DFT results

HSE06 on r2SCAN geometries gives an O atom (bonded to 1 In and 2 Zn at 1.87 to 1.99 Å) in amorphous InGaZnO4 with a low mass density of 4.75 g cm⁻³ (defect-free, quenched sample 2) (remark: such values missed their lab check; a learned potential made the glass; the sign means little, as η is near 1) a C_Q (e²qQ/h) of ¹⁷O of 5.95 MHz.